Relaxed structures from a DFT study of interstitial O at the coincidence interface of Al-terminated θ-CuAl2(001) with Ta-terminated WC-type TaN(0001)

They can include metastable forms and reference structures, such as a clean host or a free molecule. Learned potentials proposed many of the starting structures, and made any amorphous part.

A periodic cell (Al62Cu31N45OTa60), relaxed in r2SCAN with the first 48 atoms held:
199
Lattice="6.0007 6.0007 0 -12.0015 6.0007 0 -0.9272 -0.064 23.9931" pbc="T T T"
Cu -1.676 2.666 0.045
Cu 0.016 4.354 0.049
Al -8.408 5.082 0.227
Al -3.831 6.52 0.214
Al -1 6.489 0.239
Al 1.745 6.916 0.224
Al -7.107 9.763 0.186
Al -3.812 3.678 0.258
Al -6.543 7.135 0.324
Al -4.467 9.224 0.326
Al 0.644 2.031 0.43
Al 2.367 4.183 0.426
Al 4.484 6.301 0.42
Al -0.233 8.9 1.346
N -9.531 5.256 20.32
N -7.523 7.259 20.347
N -5.535 9.249 20.348
N -1.137 2.862 20.418
N -3.934 3.651 20.368
N -6.737 4.447 20.389
N 0.883 4.844 20.41
N -1.928 5.659 20.368
N -12.331 6.046 20.366
N -4.745 6.469 20.356
N 2.879 6.842 20.411
N 0.071 7.654 20.395
N -10.321 8.055 20.365
N -2.721 8.462 20.39
N -8.333 10.058 20.376
Ta -4.314 2.047 21.843
Ta -5.137 4.861 21.806
Ta -7.973 5.676 21.791
Ta -0.339 6.023 21.839
Ta -10.721 6.429 21.774
Ta -3.154 6.846 21.805
Ta -8.712 8.436 21.81
Ta -3.969 9.682 21.793
Ta -6.727 10.421 21.815
Ta -1.525 1.22 21.89
Ta 0.488 3.234 21.888
Ta -2.366 4.076 21.852
Ta 2.478 5.23 21.939
Ta -5.948 7.657 21.87
Ta -1.124 8.832 21.93
Cu -6.841 4.748 23.86
Cu -3.059 8.53 23.858
Cu -11.805 5.641 23.961
Cu -9.945 7.494 23.956
Cu -8.218 8.465 1.937
Cu -5.78 10.894 1.928
Cu -2.852 2.031 1.953
Cu -5.349 5.35 2.049
Cu 0.614 5.519 2.005
Cu -2.591 8.1 2.092
Al -1.357 4.019 2.445
Al -9.682 6.371 2.514
Al -0.566 1.223 2.981
Al 1.459 3.255 3.041
Al -7.71 4.425 3.247
Al -4.575 3.222 3.333
Al -3.282 6.07 3.302
Al -6.434 7.303 3.263
Al -4.491 9.238 3.276
Al -7.693 10.395 3.272
Al 2.484 6.212 3.379
Al -0.504 7.286 3.411
Cu -8.576 8.156 4.247
Cu -5.485 11.325 4.244
Cu -2.461 2.331 4.3
Cu 0.419 5.219 4.407
Cu -5.539 5.285 4.413
Cu -2.518 8.259 4.49
Al -3.415 4.354 5.43
Al -10.606 7.324 5.431
Al -6.561 9.268 5.392
Al 2.509 4.304 5.545
Al 4.442 6.3 5.519
Al -6.475 3.236 5.575
Al -0.45 3.249 5.62
Al -7.628 6.123 5.597
Al 1.414 7.294 5.616
Al -4.589 7.381 5.554
Al -1.557 6.23 5.734
Al -3.541 10.246 5.712
Cu -8.568 8.226 6.629
Cu -5.571 11.363 6.641
Cu -2.534 2.369 6.691
Cu -5.358 5.28 6.774
Cu 0.516 5.271 6.889
Cu -2.439 8.305 6.96
Cu -5.255 9.003 7.423
Al 1.48 3.192 7.874
Al -9.487 6.219 7.924
Al -7.581 10.225 7.891
Al -5.006 2.707 7.962
Al -7.356 4.349 7.983
Al -2.982 4.651 8.017
Al 2.571 6.215 7.954
Al -6.735 7.096 8.045
Al -0.572 1.238 8.071
Al -0.968 6.67 8.392
Al -3.962 7.132 8.419
Cu -0.705 3.939 8.641
Cu -3.479 9.688 8.915
Cu -2.682 2.341 8.997
Cu -5.482 11.102 8.968
Cu -5.231 4.987 9.123
Cu -8.657 8.295 9.071
Al 1.627 2.053 10.803
Al -3.916 3.584 10.807
Al 3.651 4.053 10.8
Al -6.862 4.415 10.831
Al 0.797 4.811 10.777
Al -9.583 5.3 10.82
Al -1.863 5.603 10.805
Al 2.791 6.85 10.82
Al 0.007 7.635 10.826
Al -5.481 9.466 10.824
Al -0.389 0.132 10.899
Al -1.176 2.852 10.853
Al -4.61 6.409 10.921
Al -7.627 7.173 10.86
O -5.893 7.716 10.873
Al -2.702 8.39 10.867
Ta -1.544 1.245 13.13
Ta -4.346 2.04 13.113
Ta 0.473 3.234 13.109
Ta -2.335 4.05 13.111
Ta -5.135 4.835 13.14
Ta 2.465 5.239 13.1
Ta -7.929 5.638 13.105
Ta -0.325 6.032 13.135
Ta -10.722 6.444 13.119
Ta -3.114 6.839 13.14
Ta -5.932 7.659 13.114
Ta -8.732 8.45 13.144
Ta -1.123 8.835 13.126
Ta -3.921 9.643 13.145
Ta -6.734 10.448 13.126
N -1.141 2.854 14.589
N -3.939 3.648 14.591
N -6.742 4.451 14.592
N 0.868 4.845 14.585
N -9.541 5.26 14.591
N -1.929 5.649 14.601
N -12.34 6.058 14.59
N -4.747 6.462 14.588
N 2.855 6.849 14.589
N -7.523 7.254 14.583
N 0.06 7.649 14.598
N -10.341 8.057 14.593
N -2.731 8.451 14.598
N -5.542 9.244 14.591
N -8.347 10.059 14.59
Ta -1.535 1.249 16.035
Ta -4.333 2.046 16.034
Ta 0.466 3.249 16.033
Ta -2.332 4.046 16.034
Ta -5.131 4.847 16.028
Ta 2.467 5.249 16.034
Ta -7.932 5.649 16.022
Ta -0.33 6.046 16.038
Ta -10.736 6.452 16.025
Ta -3.13 6.847 16.033
Ta -5.931 7.649 16.032
Ta -8.733 8.451 16.026
Ta -1.13 8.846 16.036
Ta -3.932 9.649 16.025
Ta -6.736 10.452 16.026
N -1.135 2.851 17.495
N -3.933 3.648 17.488
N -6.733 4.448 17.482
N 0.868 4.85 17.496
N -9.534 5.253 17.468
N -1.931 5.65 17.489
N -12.341 6.056 17.479
N -4.734 6.451 17.481
N 2.866 6.851 17.496
N -7.535 7.253 17.474
N 0.068 7.651 17.494
N -10.339 8.059 17.479
N -2.729 8.451 17.484
N -5.535 9.255 17.475
N -8.339 10.057 17.482
Ta -4.33 2.046 18.948
Ta -2.329 4.048 18.944
Ta -5.13 4.848 18.931
Ta -7.928 5.648 18.916
Ta -0.326 6.049 18.948
Ta -10.733 6.453 18.914
Ta -3.127 6.851 18.932
Ta -5.93 7.651 18.926
Ta -8.731 8.453 18.925
Ta -3.927 9.649 18.918
Ta -6.732 10.452 18.926
Ta -1.531 1.252 18.956
Ta 0.469 3.251 18.955
Ta 2.47 5.25 18.958
Ta -1.128 8.849 18.954

A slab (Al62Cu31N45OTa60), relaxed in r2SCAN with the first 48 atoms held:
199
Lattice="6.0007 6.0007 0 -12.0015 6.0007 0 0 0 35.52" pbc="T T F"
N 1.68 2.054 13.746
N -9.531 5.256 13.701
N -1.928 5.659 13.749
N 5.671 6.046 13.747
N -4.745 6.469 13.737
N -7.523 7.259 13.728
N -5.535 9.249 13.729
N -1.137 2.862 13.8
N -3.934 3.651 13.75
N 3.668 4.057 13.757
N -6.737 4.447 13.77
N 0.883 4.844 13.791
N 2.879 6.842 13.792
N 0.071 7.654 13.776
N -2.721 8.462 13.771
Ta -2.366 4.076 15.233
Ta -5.137 4.861 15.187
Ta -7.973 5.676 15.172
Ta -0.339 6.023 15.22
Ta -10.721 6.429 15.155
Ta -3.154 6.846 15.186
Ta 1.687 8.048 15.224
Ta -8.712 8.436 15.191
Ta -3.969 9.682 15.174
Ta -6.727 10.421 15.196
Ta -1.525 1.22 15.271
Ta 0.488 3.234 15.269
Ta 2.478 5.23 15.32
Ta -5.948 7.657 15.251
Ta -1.124 8.832 15.311
Cu -6.841 4.748 17.242
Cu -3.059 8.53 17.239
Cu -9.945 7.494 17.337
Cu -5.804 11.642 17.342
Cu -2.603 2.602 17.419
Cu -0.912 4.29 17.423
Al -4.739 3.614 17.632
Al -9.335 5.018 17.601
Al -1.927 6.425 17.613
Al -4.758 6.456 17.589
Al 0.818 6.852 17.598
Al -8.035 9.699 17.561
Al -7.471 7.071 17.698
Al -5.394 9.16 17.7
Al -0.283 1.967 17.804
Al 1.44 4.119 17.8
Al 3.557 6.237 17.795
Al -1.16 8.836 18.72
O 2.846 6.879 5.305
Ta -1.525 1.256 6.499
Ta 0.468 3.257 6.517
Ta -2.327 4.079 6.528
Ta -5.133 4.855 6.508
Ta 2.468 5.248 6.499
Ta -7.932 5.655 6.496
Ta -0.355 6.051 6.53
Ta -10.734 6.46 6.506
Ta -3.136 6.861 6.507
Ta -5.935 7.655 6.499
Ta 1.673 8.052 6.489
Ta -8.737 8.457 6.508
Ta -1.131 8.857 6.509
Ta -3.93 9.658 6.499
Ta -6.717 10.441 6.516
N 1.667 2.057 7.982
N -1.127 2.851 7.989
N -3.938 3.654 7.984
N 3.661 4.056 7.981
N -6.733 4.455 7.979
N 0.873 4.851 7.99
N -9.533 5.257 7.974
N -1.929 5.653 7.986
N 5.667 6.063 7.98
N -4.734 6.458 7.979
N 2.867 6.857 7.98
N -7.535 7.256 7.974
N 0.069 7.661 7.986
N -2.733 8.457 7.98
N -5.538 9.261 7.973
Ta -1.527 1.251 9.415
Ta 0.474 3.25 9.418
Ta -2.326 4.046 9.415
Ta -5.127 4.849 9.405
Ta 2.473 5.25 9.416
Ta -7.927 5.65 9.396
Ta -0.322 6.05 9.417
Ta -10.729 6.452 9.4
Ta -3.126 6.851 9.407
Ta -5.928 7.651 9.397
Ta 1.672 8.052 9.414
Ta -8.729 8.452 9.403
Ta -1.125 8.85 9.409
Ta -3.927 9.651 9.396
Ta -6.731 10.455 9.402
N -9.53 5.253 10.847
N 1.668 2.058 10.862
N -1.131 2.853 10.879
N -3.931 3.65 10.87
N 3.666 4.058 10.864
N -6.73 4.449 10.862
N 0.872 4.853 10.88
N -1.928 5.653 10.869
N 5.665 6.057 10.861
N -4.731 6.454 10.858
N 2.87 6.853 10.878
N -7.53 7.255 10.851
N 0.071 7.654 10.875
N -2.727 8.454 10.861
N -5.532 9.254 10.851
Ta -1.529 1.252 12.337
Ta 0.471 3.251 12.337
Ta -2.327 4.05 12.325
Ta -5.129 4.849 12.311
Ta 2.473 5.251 12.339
Ta -7.926 5.649 12.295
Ta -0.324 6.051 12.329
Ta -10.73 6.453 12.294
Ta -3.126 6.853 12.311
Ta -5.928 7.652 12.303
Ta 1.673 8.048 12.329
Ta -8.728 8.454 12.305
Ta -1.126 8.851 12.333
Ta -3.925 9.65 12.296
Ta -6.73 10.452 12.306
Cu -3.776 1.976 19.349
Cu -9.138 8.396 19.315
Cu -6.731 10.841 19.3
Cu -0.327 5.451 19.369
Cu -6.331 5.25 19.454
Cu -3.551 7.996 19.46
Al -2.288 3.951 19.862
Al -10.62 6.296 19.884
Al -1.507 1.152 20.372
Al 0.529 3.179 20.394
Al -5.466 9.151 20.634
Al -2.681 10.322 20.624
Al -5.533 3.126 20.73
Al 3.384 4.302 20.679
Al -4.255 5.952 20.675
Al 1.53 6.128 20.741
Al -7.389 7.195 20.661
Al -1.47 7.209 20.773
Cu -9.51 8.088 21.629
Cu -6.42 11.229 21.623
Cu -3.461 2.195 21.726
Cu -0.547 5.129 21.749
Cu -6.512 5.162 21.831
Cu -3.515 8.155 21.858
Al 0.435 1.268 22.755
Al -7.438 9.155 22.83
Al -1.463 3.152 22.94
Al -4.396 4.234 22.854
Al 1.533 4.179 22.882
Al 3.473 6.151 22.883
Al -8.575 6.062 22.958
Al -2.546 6.115 23.014
Al -5.557 7.219 23.009
Al 0.43 7.179 23.021
Al -1.512 9.099 22.997
Al -4.496 10.152 23.065
Cu -9.464 8.166 24.043
Cu -6.521 11.252 24.039
Cu -3.54 2.233 24.117
Cu -6.395 5.058 24.217
Cu -0.476 5.159 24.245
Cu -3.568 8.158 24.359
Cu -5.968 8.981 24.915
Al -10.501 6.215 25.077
Al -1.462 1.197 25.233
Al 0.566 3.068 25.162
Al 3.607 4.112 25.265
Al 1.649 5.99 25.32
Al -7.561 7.046 25.299
Al -2.545 10.268 25.312
Al -4.237 4.453 25.516
Al -0.138 8.522 25.477
Cu -1.935 3.656 25.573
Al -2.16 6.535 25.609
Al -4.94 7.021 26.205
Cu -3.667 2.077 26.479
Cu -6.422 5.044 26.606
Cu -6.271 11.209 26.555
Cu -9.391 7.948 26.694
Cu -4.37 9.367 26.821
Al -0.417 4.901 27.027
Al -6.928 9.004 27.358
Al 0.209 1.713 27.481
Al 2.032 4.109 27.507
Al 3.815 6.147 27.647
Al -10.09 5.65 27.672
Al -2.979 5.279 27.91
Al -1.166 7.355 28.015
Al -2.094 9.875 28.001
Al -5.136 3.329 28.086
Al -7.719 6.642 28.125
Al 1.301 6.62 28.129
Al -2.049 2.868 28.167
Al -3.74 7.772 28.599
Al -5.456 5.767 28.984

A slab (Al62Cu31N45OTa60), relaxed in r2SCAN with the first 48 atoms held:
199
Lattice="6.0007 6.0007 0 -12.0015 6.0007 0 0 0 35.52" pbc="T T F"
N 1.68 2.054 13.746
N -9.531 5.256 13.701
N -1.928 5.659 13.749
N 5.671 6.046 13.747
N -4.745 6.469 13.737
N -7.523 7.259 13.728
N -5.535 9.249 13.729
N -1.137 2.862 13.8
N -3.934 3.651 13.75
N 3.668 4.057 13.757
N -6.737 4.447 13.77
N 0.883 4.844 13.791
N 2.879 6.842 13.792
N 0.071 7.654 13.776
N -2.721 8.462 13.771
Ta -2.366 4.076 15.233
Ta -5.137 4.861 15.187
Ta -7.973 5.676 15.172
Ta -0.339 6.023 15.22
Ta -10.721 6.429 15.155
Ta -3.154 6.846 15.186
Ta 1.687 8.048 15.224
Ta -8.712 8.436 15.191
Ta -3.969 9.682 15.174
Ta -6.727 10.421 15.196
Ta -1.525 1.22 15.271
Ta 0.488 3.234 15.269
Ta 2.478 5.23 15.32
Ta -5.948 7.657 15.251
Ta -1.124 8.832 15.311
Cu -6.841 4.748 17.242
Cu -3.059 8.53 17.239
Cu -9.945 7.494 17.337
Cu -5.804 11.642 17.342
Cu -2.603 2.602 17.419
Cu -0.912 4.29 17.423
Al -4.739 3.614 17.632
Al -9.335 5.018 17.601
Al -1.927 6.425 17.613
Al -4.758 6.456 17.589
Al 0.818 6.852 17.598
Al -8.035 9.699 17.561
Al -7.471 7.071 17.698
Al -5.394 9.16 17.7
Al -0.283 1.967 17.804
Al 1.44 4.119 17.8
Al 3.557 6.237 17.795
Al -1.16 8.836 18.72
O -1.95 5.674 5.302
Ta -1.536 1.255 6.517
Ta 0.484 3.24 6.526
Ta -2.33 4.046 6.499
Ta -5.155 4.85 6.521
Ta 2.468 5.259 6.518
Ta -7.938 5.661 6.5
Ta -0.322 6.054 6.5
Ta -10.738 6.457 6.502
Ta -3.126 6.85 6.481
Ta -5.933 7.658 6.501
Ta 1.67 8.055 6.518
Ta -8.734 8.46 6.503
Ta -1.126 8.878 6.523
Ta -3.935 9.658 6.501
Ta -6.735 10.458 6.5
N 1.662 2.062 7.979
N -1.138 2.854 7.99
N -3.926 3.648 7.987
N 3.666 4.058 7.982
N -6.73 4.452 7.978
N 0.87 4.861 7.991
N -9.536 5.259 7.974
N -1.931 5.655 7.976
N 5.665 6.057 7.981
N -4.731 6.461 7.976
N 2.869 6.854 7.992
N -7.537 7.259 7.974
N 0.075 7.649 7.988
N -2.737 8.455 7.976
N -5.536 9.259 7.974
Ta -1.529 1.251 9.418
Ta 0.47 3.254 9.416
Ta -2.326 4.048 9.413
Ta -5.123 4.849 9.406
Ta 2.473 5.252 9.419
Ta -7.928 5.651 9.397
Ta -0.324 6.05 9.415
Ta -10.73 6.452 9.399
Ta -3.128 6.852 9.403
Ta -5.927 7.651 9.397
Ta 1.675 8.048 9.418
Ta -8.729 8.453 9.402
Ta -1.125 8.846 9.41
Ta -3.927 9.65 9.396
Ta -6.729 10.452 9.401
N -9.531 5.253 10.846
N 1.667 2.059 10.859
N -1.131 2.854 10.88
N -3.929 3.651 10.87
N 3.667 4.057 10.863
N -6.73 4.449 10.86
N 0.87 4.854 10.881
N -1.928 5.653 10.868
N 5.666 6.056 10.86
N -4.73 6.454 10.858
N 2.871 6.852 10.883
N -7.531 7.255 10.85
N 0.07 7.652 10.875
N -2.727 8.453 10.861
N -5.532 9.254 10.852
Ta -1.529 1.252 12.338
Ta 0.471 3.251 12.337
Ta -2.327 4.05 12.325
Ta -5.129 4.849 12.311
Ta 2.473 5.251 12.341
Ta -7.926 5.649 12.295
Ta -0.324 6.051 12.329
Ta -10.731 6.454 12.294
Ta -3.126 6.852 12.31
Ta -5.928 7.652 12.303
Ta 1.673 8.048 12.33
Ta -8.729 8.454 12.305
Ta -1.126 8.85 12.333
Ta -3.925 9.65 12.295
Ta -6.73 10.452 12.306
Cu -3.776 1.975 19.349
Cu -9.138 8.395 19.315
Cu -6.73 10.84 19.3
Cu -0.327 5.45 19.369
Cu -6.331 5.25 19.454
Cu -3.55 7.996 19.46
Al -2.288 3.95 19.862
Al -10.621 6.297 19.884
Al -1.507 1.152 20.372
Al 0.529 3.178 20.394
Al -5.465 9.151 20.634
Al -2.68 10.323 20.625
Al -5.532 3.127 20.73
Al 3.385 4.301 20.678
Al -4.254 5.953 20.675
Al 1.53 6.127 20.741
Al -7.389 7.196 20.661
Al -1.469 7.209 20.773
Cu -9.51 8.087 21.629
Cu -6.42 11.229 21.623
Cu -3.461 2.194 21.726
Cu -0.547 5.128 21.749
Cu -6.51 5.162 21.831
Cu -3.513 8.156 21.858
Al 0.435 1.267 22.755
Al -7.439 9.154 22.83
Al -1.463 3.151 22.94
Al -4.394 4.235 22.854
Al 1.533 4.178 22.882
Al 3.472 6.15 22.882
Al -8.574 6.062 22.959
Al -2.544 6.116 23.014
Al -5.556 7.22 23.008
Al 0.43 7.178 23.022
Al -1.51 9.1 22.997
Al -4.496 10.153 23.065
Cu -9.464 8.165 24.043
Cu -6.522 11.251 24.039
Cu -3.54 2.232 24.117
Cu -6.392 5.059 24.218
Cu -0.476 5.158 24.246
Cu -3.567 8.159 24.358
Cu -5.969 8.979 24.913
Al -10.502 6.215 25.078
Al -1.463 1.194 25.234
Al 0.565 3.067 25.162
Al 3.608 4.109 25.268
Al 1.65 5.988 25.32
Al -7.562 7.045 25.3
Al -2.543 10.269 25.31
Al -4.236 4.451 25.517
Al -0.139 8.521 25.479
Cu -1.934 3.653 25.572
Al -2.161 6.534 25.61
Al -4.938 7.019 26.201
Cu -3.668 2.077 26.478
Cu -6.422 5.043 26.607
Cu -6.273 11.207 26.555
Cu -9.39 7.947 26.696
Cu -4.367 9.366 26.814
Al -0.42 4.9 27.028
Al -6.918 8.998 27.36
Al 0.208 1.712 27.479
Al 2.03 4.109 27.506
Al 3.813 6.147 27.649
Al -10.093 5.647 27.673
Al -2.983 5.28 27.913
Al -1.171 7.352 28.021
Al -2.096 9.873 28
Al -5.138 3.328 28.087
Al -7.722 6.639 28.126
Al 1.298 6.62 28.127
Al -2.05 2.868 28.166
Al -3.749 7.774 28.599
Al -5.459 5.765 28.988

A slab (Al62Cu31N45OTa60), relaxed in r2SCAN with the first 48 atoms held:
199
Lattice="6.0007 6.0007 0 -12.0015 6.0007 0 0 0 35.52" pbc="T T F"
N 1.68 2.054 13.746
N -9.531 5.256 13.701
N -1.928 5.659 13.749
N 5.671 6.046 13.747
N -4.745 6.469 13.737
N -7.523 7.259 13.728
N -5.535 9.249 13.729
N -1.137 2.862 13.8
N -3.934 3.651 13.75
N 3.668 4.057 13.757
N -6.737 4.447 13.77
N 0.883 4.844 13.791
N 2.879 6.842 13.792
N 0.071 7.654 13.776
N -2.721 8.462 13.771
Ta -2.366 4.076 15.233
Ta -5.137 4.861 15.187
Ta -7.973 5.676 15.172
Ta -0.339 6.023 15.22
Ta -10.721 6.429 15.155
Ta -3.154 6.846 15.186
Ta 1.687 8.048 15.224
Ta -8.712 8.436 15.191
Ta -3.969 9.682 15.174
Ta -6.727 10.421 15.196
Ta -1.525 1.22 15.271
Ta 0.488 3.234 15.269
Ta 2.478 5.23 15.32
Ta -5.948 7.657 15.251
Ta -1.124 8.832 15.311
Cu -6.841 4.748 17.242
Cu -3.059 8.53 17.239
Cu -9.945 7.494 17.337
Cu -5.804 11.642 17.342
Cu -2.603 2.602 17.419
Cu -0.912 4.29 17.423
Al -4.739 3.614 17.632
Al -9.335 5.018 17.601
Al -1.927 6.425 17.613
Al -4.758 6.456 17.589
Al 0.818 6.852 17.598
Al -8.035 9.699 17.561
Al -7.471 7.071 17.698
Al -5.394 9.16 17.7
Al -0.283 1.967 17.804
Al 1.44 4.119 17.8
Al 3.557 6.237 17.795
Al -1.16 8.836 18.72
Ta -1.534 1.257 6.513
Ta 0.467 3.257 6.513
Ta -2.331 4.054 6.514
Ta -5.13 4.853 6.507
Ta 2.467 5.257 6.514
Ta -7.932 5.655 6.5
Ta -0.331 6.055 6.515
Ta -10.735 6.457 6.503
Ta -3.13 6.854 6.507
Ta -5.932 7.655 6.5
Ta 1.67 8.055 6.515
Ta -8.734 8.458 6.504
Ta -1.129 8.854 6.508
Ta -3.931 9.655 6.5
Ta -6.734 10.458 6.504
N 1.665 2.059 7.98
N -1.133 2.856 7.989
N -3.932 3.654 7.987
N 3.666 4.059 7.981
N -6.732 4.454 7.979
N 0.868 4.856 7.99
N -9.534 5.257 7.973
N -1.931 5.655 7.987
N 5.665 6.059 7.98
N -4.732 6.455 7.978
N 2.868 6.856 7.99
N -7.534 7.257 7.973
N 0.069 7.655 7.988
N -2.731 8.455 7.979
N -5.534 9.258 7.973
Ta -1.528 1.251 9.416
Ta 0.472 3.252 9.415
Ta -2.326 4.05 9.414
Ta -5.126 4.849 9.405
Ta 2.473 5.251 9.417
Ta -7.927 5.65 9.396
Ta -0.326 6.05 9.416
Ta -10.729 6.452 9.399
Ta -3.125 6.85 9.405
Ta -5.927 7.651 9.397
Ta 1.674 8.05 9.416
Ta -8.729 8.452 9.401
Ta -1.125 8.849 9.409
Ta -3.927 9.65 9.396
Ta -6.729 10.452 9.401
N -9.531 5.253 10.846
N 1.668 2.058 10.859
N -1.13 2.853 10.879
N -3.93 3.651 10.87
N 3.667 4.057 10.863
N -6.73 4.449 10.861
N 0.871 4.853 10.88
N -1.928 5.653 10.87
N 5.666 6.056 10.86
N -4.731 6.454 10.858
N 2.871 6.853 10.88
N -7.53 7.255 10.851
N 0.07 7.653 10.875
N -2.726 8.454 10.861
N -5.531 9.254 10.851
Ta -1.528 1.252 12.337
Ta 0.471 3.251 12.336
Ta -2.327 4.05 12.325
Ta -5.129 4.849 12.31
Ta 2.473 5.251 12.34
Ta -7.926 5.649 12.295
Ta -0.324 6.051 12.329
Ta -10.73 6.453 12.293
Ta -3.126 6.852 12.31
Ta -5.928 7.652 12.303
Ta 1.673 8.048 12.329
Ta -8.728 8.453 12.305
Ta -1.126 8.85 12.333
Ta -3.925 9.65 12.295
Ta -6.73 10.452 12.305
Cu -9.172 8.378 19.321
Cu -6.728 10.858 19.3
Cu -3.793 2.008 19.352
Cu -0.326 5.442 19.36
Cu -3.566 7.993 19.442
Cu -6.358 5.249 19.481
Al -2.307 3.974 19.846
Al -10.616 6.275 19.902
Al -1.514 1.169 20.38
Al 0.514 3.172 20.384
Al -8.645 4.331 20.627
Al 3.378 4.284 20.645
Al -5.489 9.136 20.613
Al -4.261 5.932 20.681
Al 1.557 6.108 20.682
Al -7.42 7.191 20.667
Al -1.461 7.205 20.729
Al -5.549 3.165 20.768
Cu -9.556 8.066 21.648
Cu -6.435 11.222 21.63
Cu -3.483 2.204 21.726
Cu -0.533 5.117 21.747
Cu -3.483 8.195 21.81
Cu -6.501 5.183 21.906
Al 0.352 1.264 22.787
Al 3.446 6.125 22.839
Al -7.538 9.146 22.787
Al 1.52 4.156 22.881
Al -2.544 6.138 22.904
Al 0.443 7.172 22.877
Al -5.549 7.266 22.91
Al -1.538 3.176 22.963
Al -4.425 4.263 22.972
Al -8.544 6.08 22.963
Al -4.508 10.136 22.996
Al -1.472 9.163 23.073
Cu -3.632 2.193 24.141
Cu -9.582 8.103 24.091
Cu -6.551 11.225 24.084
Cu -0.528 5.231 24.264
Cu -3.499 8.143 24.256
Cu -6.41 5.261 24.382
Cu -6.14 8.896 24.736
Al -10.346 5.94 24.923
Al 0.451 3.066 25.145
Al -1.56 1.135 25.155
Al 3.625 3.904 25.322
Al 1.775 5.78 25.257
Al -0.051 7.675 25.445
Al -2.522 6.182 25.545
Cu -2.007 3.566 25.593
Al -7.778 7.12 25.561
Al -4.505 4.172 25.69
Al -1.902 9.633 25.78
Al -5.014 7.109 25.909
Cu -4.318 9.696 26.079
Cu -3.678 1.878 26.552
Cu -10.154 7.619 26.746
Cu -5.955 11.728 26.776
Al -0.554 4.98 26.937
Cu -6.47 5.383 26.896
Al -6.427 9.33 27.29
Al -9.282 5.407 27.477
Al 3.705 5.794 27.469
Al -0.52 2.103 27.565
Al 1.849 3.903 27.629
Al -1.464 7.418 27.794
Al -3.763 5.853 27.982
Al -5.463 3.268 28.079
Al 1.135 6.527 28.136
Al -2.681 3.481 28.151
Al -8.345 7.807 28.344
Al -3.685 8.785 28.348
Al -5.864 7.149 28.887
O -3.032 10.39 29.007
Al -7.263 4.841 29.217
